DFT results

B2 IrAl, conduction electrons
functional: r2SCAN+SOC
remark: The undoped crystal's own electrons and holes change the coefficient by 10 μV/K or more up to 10²¹ per cm³ at 300 K, up to 10²¹ at 600 K and up to 10²¹ at 900 K, and the second set's often at heavier doping and lower temperature too. Those values hang on the overlap, and on giving electrons and holes the same relaxation time. HSE06 gives these bands no gap
Seebeck coefficient α for a doping density of 1e+18/cm³ at 900 K: -10 μV/K
Seebeck coefficient α for a doping density of 1e+19/cm³ at 900 K: -10 μV/K
Seebeck coefficient α for a doping density of 1e+20/cm³ at 900 K: -10 μV/K
Seebeck coefficient α for a doping density of 1e+21/cm³ at 900 K: -15 μV/K

inverse spinel MgIn$_{2}$O$_{4}$ in Imma, orthorhombic, conduction electrons
functional: HSE06+SOC
Seebeck coefficient α for a doping density of 1e+18/cm³ at 900 K: -464 μV/K
Seebeck coefficient α for a doping density of 1e+19/cm³ at 900 K: -270 μV/K
Seebeck coefficient α for a doping density of 1e+20/cm³ at 900 K: -106 μV/K

Rb2Li14Pb3O14 in Immm, holes
functional: r2SCAN+SOC
Seebeck coefficient α for a doping density of 1e+18/cm³ at 900 K: 863 μV/K
Seebeck coefficient α for a doping density of 1e+19/cm³ at 900 K: 664 μV/K
Seebeck coefficient α for a doping density of 1e+20/cm³ at 900 K: 466 μV/K
Seebeck coefficient α for a doping density of 1e+21/cm³ at 900 K: 271 μV/K

wulfenite (PbMoO$_{4}$) in I4$_{1}$/a, tetragonal, p-type transport
functional: HSE06+SOC
Seebeck coefficient α for a doping density of 1e+18/cm³ at 900 K: 789 μV/K
Seebeck coefficient α for a doping density of 1e+19/cm³ at 900 K: 591 μV/K
Seebeck coefficient α for a doping density of 1e+20/cm³ at 900 K: 392 μV/K
Seebeck coefficient α for a doping density of 1e+21/cm³ at 900 K: 195 μV/K